LDA on r²SCAN+rVV10 geometries predicts that free-standing wz-AlN(10-10) (bulk space group P6_3mc, thickness of 6 cation layers) (1 Ga_Al in a bare 3×2 cell of 92 Å², dopants in the first cation layer) (remark: the same calculation in r2SCAN+rVV10 missed its lab check) has an E(Ga at site) − E(Ga at mid-film), negative if favorable of -0.329 eV per Ga.